formula; space group; case; theory; remark; result
reaction [Ba(H2O)9]²⁺ + C2H6O7P2²⁻ ⇌ [Ba(C2H6O7P2)(H2O)7] + 2 H2O in aqueous solution; -; ligand, in any protonation state: 1-hydroxyethane-1,1-diphosphonate; PBE0-D3(BJ)/SMD//B3LYP-D4 with no outer waters; "the same calculation in ωB97M-V/SMD missed its lab check; the method's mean absolute error on like measurements is 10.0 log units"; base-10 logarithm of the binding constant K at 25 °C 9.7
reaction Ir(EtCp)(cod)* → Ir(cyclo[C(CHCH3)CHCHCHCH])(cod)* + H* on Ir(211) precovered with 1.1 (EtCp) per nm²; -; 1.82 nm² cell, cod: 1,5-cyclooctadiene; rev-vdW-DF2; "this method missed its lab check on clean surfaces' barriers; the layer rearranges into a higher form than its reference, and a lower one may exist; an adsorbate's ring lies on the surface, and has nearly left its metal; the search may have missed a lower arrangement of the layer"; activation barrier relative to the adsorbed reactant 0.75 eV
amorphous In-Zn mixed oxide with a molar In-to-Zn ratio of 2:1; -; O atom (bonded to 3 In and 1 Zn at 1.97 to 2.23 Å), sample 3, generated by quenching, no defect introduced; r²SCAN with semicore states; "such values missed their lab check; a learned potential made the glass; the sign means little, as η is near 1"; ¹⁷O NMR quadrupolar coupling parameter C_Q 2.23 MHz
beta-gallium oxide; C2/m, No. 12; Li_i-Zn_Ga associate, most favourable atomic arrangement for each defect charge; HSE06; "the supercell may bias an open shell's anisotropy; not checked against measurements"; "shift of the defect formation energy on -1.5% hydrostatic volume change, q = +2, Fermi level pinned at the valence band maximum 218 meV; shift of the defect formation energy on +1.5% hydrostatic volume change, q = +2, Fermi level pinned at the valence band maximum -213 meV; formation energy at -2% (001) biaxial strain relative to the unstrained crystal, charge state +2, Fermi level at the valence band maximum 380 meV; formation energy at +2% (001) biaxial strain relative to the unstrained crystal, charge state +2, Fermi level at the valence band maximum -336 meV; formation energy relative to the unstrained crystal at -1% strain under [100] uniaxial stress, charge +2, Fermi energy at the valence band edge 144 meV; formation energy relative to the unstrained crystal at +1% strain under [100] uniaxial stress, charge +2, Fermi energy at the valence band edge -146 meV"
Nb–N bond cleavage in NbO(OH)2-NHNbO(OH)2 (a cluster model of an oxidized niobium nitride surface) by H3PO4 in aqueous solution; -; explicit solvation by 3 further H2O, 1 mol dm⁻³ etchant, mechanism in which the metal first coordinates the new ligand; r²SCAN-D4/SMD//B3LYP-D4; "this method missed its lab check; includes the metal's uptake of water; the metal may hold too few waters; forms with a further bridge, which can be much lower, were left out"; G(product complex) − G(separated reactants) at 25 °C -156.6 kJ mol⁻¹
InAl3P4; P-43m; Mg on In's site, an ordered alloy; HSE06; not checked against measurements; "maximum stable charge state, q_max 0.00 e; lowest stable net charge -1 e"
gaseous NiMe2(tmeda)⁺; -; doublet, cation of: dimethyl(tetramethylethylenediamine)nickel; ωB97X-D3(BJ); -; "highest Hirshfeld spin population on one methyl ligand 0.01; Hirshfeld spin population on the tetramethylethylenediamine ligand 0.09"
dissociation of adsorbed RhCl(PF3)2 into adsorbed Rh(PF3)2 and Cl on CH3-precovered Rh(211) (7.9 CH3 per nm²); -; surface cell area 1.78 nm²; harmonic transition-state theory on r²SCAN+rVV10//rev-vdW-DF2; "the same calculation in rev-vdW-DF2 missed its lab check on clean surfaces' barriers; the layer rearranges into a higher form than its reference, and a lower one may exist; a pose with a barely broken bond is lower; an adsorbed state may be short-lived; the barrier may be too high, as the path starts above the reactants' lowest state; the saddle has no imaginary mode on a rigid slab; the search may have missed a lower arrangement of the layer; the slab's lower magnetic state isn't used; may be too fast, as any rise to the separated fragments isn't counted"; "log10(k_1/s⁻¹), forward step, T = 200 °C 5.5; log10(k_1/s⁻¹), forward step, T = 300 °C 6.7; log10(k_1/s⁻¹), forward step, T = 400 °C 7.6"
hydroxylated rutile SnO2(110), with 4.7 terminal OH and 4.7 bridging OH per nm²; -; reaction OH* + H2O2 → OOH* + H2O (surface group's replacement), 1.29 nm² cell; rev-vdW-DF2//r²SCAN+rVV10; "not checked against measurements; a lower path may exist; sensitive to the slab's thickness"; "barrier height referenced to the adsorbed state 1.05 eV; transition state energy with respect to the isolated reactants 0.44 eV; activation energy of the reverse reaction starting from the adsorbed products 0.93 eV"
amorphous In-Ga oxide (In:Ga = 2:1); -; O atom (bonded to 3 In and 1 Ga at 1.87 to 2.43 Å), defect-free, quenched sample 3; LAK on r²SCAN geometries; "such values missed their lab check; a learned potential made the glass"; ¹⁷O NMR quadrupolar coupling parameter C_Q 3.39 MHz
protonolysis reaction W(OH)Cl5(g) + H2O(g) → W(OH)2Cl4(g) + HCl(g); -; -; PW6B95-D3(BJ)//ωB97X-D3(BJ); the same calculation in ωB97M-V missed its lab check on transition metals' reaction enthalpies; ΔH_rxn at 298 K -19.3 kJ mol⁻¹
polar orthorhombic (Pca21) Hf0.75Zr0.25O2 with Ge on 6.25% of the cation sites; -; stress-free, one quasi-random Hf23Zr7Ge2O64 cell, uniform polarization reversal with oxygen crossing the cation planes, through Pbcm; HSE06 on r²SCAN+rVV10 geometries; not checked against measurements; transition-state energy for polarization switching, relative to the initial polar state 203.6 meV per formula unit
gaseous Cu(nacnac)(C2H4)⁻; -; doublet, rearranged, anion of: (N,N'-dimethyl-2,4-pentanediiminato)(ethylene)copper; ωB97X-D3(BJ); the ion is at best metastable; "shortest Cu–N distance 2.027 Å; shortest Cu–C distance 1.988 Å"
bare molybdenum (110) substrate; -; "band of the rock of NH2 bonded to two Mo (mixed with the twist of NH2 bonded to two Mo; 2 modes per cell) at the reacting site after the step N2H4 → NH2* + NH2* (N2H4 dissociates at its N-N bond), cell area 1.1 nm²"; rev-vdW-DF2; "not checked against measurements; the product may have lower forms"; IR intensity per cell with the field normal to the surface 0.1 km/mol
SiH2I2 adsorbate on the CoSi(100) slab with mixed Co–Si termination and a pre-existing Cl adlayer of 8.5 atoms/nm²; -; surface cell area 1.17 nm²; optB88-vdW//rev-vdW-DF2; "the same calculation in rev-vdW-DF2 missed its lab check on clean surfaces; the surface itself rearranges; it may split as it lands"; adsorption energy ΔE_ads (exothermic negative) -0.56 eV
monoclinic hafnium oxide; -; V_O-N_O associate, first O site 4-coordinate by Hf, mean 2.20 Å, second O site 3-coordinate by Hf, mean 2.08 Å, spin-only moments 1 μB (charge +2) and 0 μB (charge +1), charge +2 in a higher-lying local minimum; HISS; one charge is never the lowest (negative U); "offset ΔQ of the potential energy curve minima for charge states +2 and +1 3.75 amu^½ Å; largest atom displacement on changing charge state, +2/+1 0.16 Å"
interstitial C near the interface of SiO2 on the polar faces of 4H-SiC (model 3); -; 0.6 Å into the amorphous SiO2 from interface 2, the C face, (000-1), of 4H-SiC against SiO2, bonded to 1 C + 1 O at charge +2, bonded to 1 C + 1 H + 2 Si at charge -2; r2SCAN; "one site in one model; one charge is only metastable; includes a wider rearrangement of the stack; the defect moves or rebonds away from this site; the same calculation in HSE06 missed its lab check"; thermodynamic charge-state transition energy (-1/-2) measured from the valence band top of 4H-SiC 2.85 eV
Pb-doped ZnO (P63mc, 6.25% of Zn sites substituted, 2.6×10²¹ cm⁻³); -; neutral dopants arranged periodically, cell fixed to the undoped r2SCAN cell; r2SCAN; not checked against measurements; "mean lattice strain Δa/a on cell relaxation 1.142 %; c-axis lattice strain upon cell relaxation 1.775 %; lattice strain ε_⊥c for an unconstrained cell 0.825 %; solute lattice expansion coefficient (linear strain per solute number density) 4.32 Å³; calculated shift in band-gap energy when only the dopants' lattice strain is included -0.063 eV"
TiSi (titanium monosilicide); Pnma, No. 62; Ga in solid solution, chemical-potential range limited by precipitation of the pure elements or by vacancies forming spontaneously, without other compounds as competing phases; PBEsol on r²SCAN geometries; the same calculation in r2SCAN missed its lab check; "activation energy for Si-vacancy-mediated diffusion at equilibrium under Ti-rich conditions, referenced to the most stable site 4.20 eV; equilibrium activation energy Q for diffusion via Si vacancies in the Si-rich limit, measured from its lowest-energy site 5.91 eV"
amorphous In-Ga mixed oxide with a molar In-to-Ga ratio of 1:1; -; O atom (bonded to 2 In and 1 Ga at 1.88 to 2.08 Å), sample 8, generated by quenching, no defect introduced; LAK on r²SCAN geometries; "such values missed their lab check; a learned potential made the glass"; ¹⁷O NMR quadrupolar coupling parameter C_Q 5.27 MHz
Ge (germanium); -; Sn_Ge-N_Ge associate, spin magnetic moments of 0 and 1 μB in charge states +1 and 0, respectively; r2SCAN; "depends on the cell's size; such values missed their lab check"; "emission FWHM at 0 K for electron capture in charge state +1 0.05 eV; FWHM at 0 K of the luminescence from hole capture by a centre of charge 0 0.05 eV"
hydroxylated α-cristobalite SiO2(101) (single silanols, 4.9 OH/nm²); -; band of the antisymmetric C-H stretch of CH3 bonded to C (8 modes per cell) at the reacting site after the step O-SiMe3* + [AlMe2(OiPr)]2 → O-Al2Me3(OiPr)2* + SiMe4 (earlier: SiMe3(NMe2) binds at O-H and loses NMe2 as HNMe2), cell area 1.6 nm²; r²SCAN+rVV10; the product may have lower forms; "bond length averaged over the stretching bonds 1.093 Å; Cartesian force constant of the bonded pair projected onto the bond axis 30.0 eV/Å²"
Al (aluminum); Fm-3m, No. 225; Cu_Al-O_i pair, 108-site supercell, pair separation 3.33 Å, 2 common host neighbors, O coordinated by 4 Al; PBEsol on rescaled r²SCAN geometries; "not checked against measurements; may not be converged with the k-mesh"; binding energy (positive for attraction) 0.020 eV
gas-phase abstraction Sn(N(CH3)2)4 + OH → Sn(CH3NCH2)(N(CH3)2)3 + H2O; -; -; ωB97X-D3(BJ); -; "r(C–H) of the reacting bond in the first reactant 1.11 Å; Mayer bond order of the reacting C-H bond in the first reactant 0.95; q(Sn) (Hirshfeld, reactant 1) 0.66 e; net atomic charge on the first reactant's reaction-site C from Hirshfeld population analysis -0.07 e"
Al2O3/Ge(001) interface; -; "added N atom (bonded to 3 Ge at 1.89 to 2.01 Å; 1.1 Å into the Ge from the interface) at a Ge dangling bond (backed by three Ge) with N in place of the Ge (charge 0; 1.1 Å into the Ge from the interface) in a stack"; r²SCAN ΔSCF on HSE06 geometries; "atoms' shifts narrowly missed their lab check; one small model of the interface"; N 1s peak position in binding energy (zero at the Ge VBM, one-point experimental calibration) 396.85 eV
gaseous MoCl(NCMe)⁻; -; quintet, rearranged, anion of: (acetonitrile)chloromolybdenum; ωB97X-D3(BJ); -; "Mo partial atomic charge (Hirshfeld) 0.15 e; Cl partial atomic charge (Hirshfeld) -0.51 e; Mo Hirshfeld spin population 3.75; Cl Hirshfeld spin population 0.11"
gaseous WO2ClF; -; -; ωB97X-D3(BJ); -; dipole moment μ 1.78 D
hexagonal La2O3; P-3m1; Co on La's site, charge -1, spin 3/2, about C3v symmetry, nucleus: Co with 4 O at 2.00 to 2.08 Å, part of the defect and with the most spin; DD-PBE0 on HSE06 geometries; "transition-metal guests' couplings missed their lab check; the orbital term is left out, and may be large"; "isotropic hyperfine coupling constant of ⁵⁹Co -115 MHz; axial part (A_∥ − A_iso)/2 of the ⁵⁹Co hyperfine coupling -44.4 MHz"
elementary step CH3CH2OH* ⟶ CH2CH2OH* + H* on a Ru(0001) surface precovered with trimethylenemethane, C(CH2)3, at 2.9 nm⁻²; -; 1.02 nm² cell, tmm: trimethylenemethane; rev-vdW-DF2; not checked against measurements; ΔE_rxn (species adsorbed separately) 0.42 eV
CaMgSi2O6 with an amorphous structure; -; reaction Si-O + NH3 → Si-NH2 + H-O of one molecule with one Si-O bond, at one 1.6 Å bond picked as typical, with the attacked Si bonded to 4 O, and the leaving O to 1 Si, 1 Mg and 1 Ca at angles of 118° and 144° to the bond; rev-vdW-DF2 on r²SCAN+rVV10 geometries; "barely checked against measurements; a learned potential made the glass; other bonds change too; probably about 0.2 eV too low, to judge by coupled cluster on molecules; the search is unsure in glasses with a metal; leaves out any barrier to the bond's final parting"; barrier height ΔE‡ relative to the infinitely separated molecule and glass 2.10 eV
SiH3CH3(ads) → CH3(ads) + SiH3(ads) on Si-terminated MoSi2(112) (tetragonal phase) precovered with 9.7×10¹⁴ CO per cm²; -; surface cell area 1.24 nm²; harmonic transition-state theory on RPBE//rev-vdW-DF2; "the surface itself rearranges; the layer rearranges into a lower form than its reference; an adsorbed state may be short-lived; the layer has a lower arrangement that the search missed; the barrier may be too high, as the path starts above the reactants' lowest state; counts from the reactant's rearranged layer; the top may be too high, as its layer is in a higher form than the reactant's; may include a further rebuilding of the surface; only an estimate, as no saddle converged; the reactant is unbound in this method, so this means little"; "log10(k_1/s⁻¹), forward step, T = 200 °C -21.0; log10(k_1/s⁻¹), forward step, T = 300 °C -15.3; log10(k_1/s⁻¹), forward step, T = 400 °C -11.3"
amorphous Ga-Zn mixed oxide with a molar Ga-to-Zn ratio of 1:5; -; "Zn atom (bonded to 4 O; 2.50 Å from the defect) at an O vacancy holding two H (charge +2; as one H on metal and a hydroxyl; the missing O was bonded to 1 Ga and 3 Zn; nearest metals Ga at 1.7 Å, Zn at 2.1 Å, Zn at 2.1 Å, Zn at 2.3 Å and Zn at 3.4 Å)"; HSE06 on r²SCAN geometries; "such values missed their lab check; a learned potential made the glass"; ⁶⁷Zn C_Q 27.7 MHz